compound	system	functional	remark	resonance frequency for phonon scattering [THz]
3C-silicon carbide	Ca-on-Si substitution (CaSi), -1 charge state with 1 unpaired e⁻	HSE06 (partly with r²SCAN force constants) + T-matrix	not checked against measurements; the defect's scattering is probably a little low; a weak resonance can come from the cell's size; leaves out scattering by the defect's spin or reorientation; from a small supercell, whose images affect the defect strongly	4.7